When the surface reaction Mo((CH₃)₃CN)2(N(CH₃)₂)2* -> Mo(CH₃C(CH₂)(CH₃)N)((CH₃)₃CN)(N(CH₃)₂)2* + H* on NH/Mo(321) at 9.0 NH per nm² (in-plane cell area 1.67 nm²) is calculated with RPBE//rev-vdW-DF2 (remark: the layer rearranges into a higher form than its reference, and a lower one may exist; it may split as it lands; the barrier may be far too high, as the path may not begin at the reactant's lowest pose; the search may have missed a lower arrangement of the layer; the reactant is unbound in this method, so this means little), the energy barrier for the surface reaction from the adsorbed initial state is 1.57 eV.
When a Mo dopant on a Cd site (Mo_{Cd}) in CdTe (spin-polarized, total moment 2 μB at charge state +2 and 3 μB at charge state +1) is calculated with HISS + one-dimensional multiphonon theory with HSE06 coupling (remark: such values missed their lab check badly, and real capture can be far faster), the hole capture cross-section σp at 300 K via direct multiphonon emission, defect charge q = +1 before capture is 4.4e-16 cm².
When Cu substituting for Co at the coincidence interface of B20 CoSi(001) with Ta-terminated WC-type TaN(0001) (one solute atom per 1.54 nm², matched at 8:21 surface cells, rotated by 0°, TaN strained by -0.5% and -1.5%) is calculated with r2SCAN (remark: this method missed its lab check; an idealized interface, with no sites tried inside the TaN; r2SCAN probably overstates its magnetism; the host has moments that may be an artifact; the interface was relaxed in a higher electronic state; the conductor would break within itself first), the change in Griffith work of interfacial separation per solute atom (Rice-Wang, negative if embrittling), solute on the CoSi fracture surface is -0.45 eV and the solute-induced change in the work of separation per unit area, with the solute left on the CoSi fracture surface is -0.05 J m⁻².
We ran PBEsol ΔSCF on r2SCAN+rVV10 geometries on a C atom (bonded to H and 2 C; one of 5 alike) of intact adsorbed aniline on bare, unpassivated (001) surface of the monoclinic polymorph of HfO₂ (coverage = 0.95/nm2) (remark: not checked against measurements; the surface is metastable, as it has a lower form) and found that its C 1s core-level shift (CLS) vs. C bonded to H and 2 C in gas-phase aniline, averaged over 5 such atoms is 0.33 eV.
We ran LDA on ZrO₂ in the monoclinic P21/c phase (polar-phase (011) in-plane lattice, ε∥ = 0%, this phase in its lowest-energy epitaxial orientation) (remark: not checked against measurements) and found that its relative energy with respect to the ferroelectric Pca2_1 film is 71.3 meV per formula unit.
We ran HSE06+D3(BJ)//r2SCAN+rVV10 on a single B adatom on bare MgO(100) (remark: not checked against measurements) and found that its adatom adsorption energy, E_ads = E(slab+atom) − E(slab) − E(atom) is -2.695 eV.
We ran ωB97X-D3(BJ) (ωB97X-V for some structures) on the gas-phase ligand exchange MoO(CH3)2Cl2 + Al(CH3)3 → MoO(CH3)3Cl + Al(CH3)2Cl and found that its Δ‡S at 298 K and 1 bar (singlet PES, referenced to separated reactants) is -205.2 J/(mol K) and its change in zero-point energy on going from the free reactants to the singlet transition state is 7.3 kJ mol⁻¹.
We ran HSE06 on K on Ga's site in β-Ga2O3 (space group C2/m) (charge +1, spin 3/2, on the Ga site with 4 O at a mean 1.84 Å, about C1 symmetry, nucleus: Ga with 6 O at 1.88 to 2.11 Å, 5.07 Å from the atom with the most spin) (remark: a lower, rearranged state exists; the isotropic part lacks core polarization) and found that its isotropic hf interaction constant a of ⁶⁹Ga is -32.5 MHz and its axial hyperfine coupling constant b of ⁶⁹Ga (with A∥ = a + 2b) is -0.58 MHz.
When a surface W atom (bonded to 10 W, and to Zn of the adsorbate; level with the adsorbate-free surface's top heavy atom; one of 4 alike) beside the adsorbed product of the step ZnEt* → Zn* + Et* (earlier: ZnEt2 dissociates at its bond to Et) on W(110) (clean surface) (coverage = 0.88/nm2) is calculated with r2SCAN+rVV10 (remark: the product may have lower forms), the shortest W-W bond distance is 2.65 angstrom, the maximum bond distance r_max(W–W) is 3.30 angstrom and the r(W_surf–Zn_ads) is 2.57 angstrom.
When TiN (space group Fm-3m) (sheared along [1-10] on (111), cell otherwise free to relax) is calculated with r2SCAN, the true shear stress at a shear strain of 1.4% is 3.12 GPa, the true shear stress at a shear strain of 3.5% is 7.64 GPa, the true shear stress at a shear strain of 7% is 14.6 GPa, the true shear stress at a shear strain of 10.5% is 21.1 GPa, the true shear stress at a shear strain of 14% is 26.6 GPa and the true shear stress at a shear strain of 17.5% is 30.9 GPa.
When an interstitial As atom (Asᵢ) in ferroelectric TaLiO₃ (space group R3c) is calculated with HSE06 (remark: a lower state may be missing; an unsure finite-size correction; the host's gap is unsure; the guest may have taken a host atom's site; this method missed its lab check), the trap depth Ec − Et (+5/+3) is 2.47 eV.
When an O atom (of a hydroxyl; neighbours Ga at 1.82 Å (which has 4 O), Ga at 1.85 Å (4 O); H at 1.089 Å; 1.09 Å from the defect) at an O vacancy with two H 2.7 and 4.2 Å away (charge +2; as one H on metal and a hydroxyl; the missing O was bonded to 3 Ga; the metals nearest to the vacant site are Ga at 2.0 Å, Ga at 2.1 Å, Ga at 2.4 Å, Ga at 2.8 Å and Ga at 3.4 Å) in amorphous Ga-Zn-O with Ga:Zn = 5:1 is calculated with LAK ΔSCF on r2SCAN geometries (remark: a learned potential made the glass; without the cell's charged background, about 0.2 eV higher per unit of positive charge), the EB(O 1s) − ⟨EB(O 1s, defect-free film)⟩ is 0.98 eV.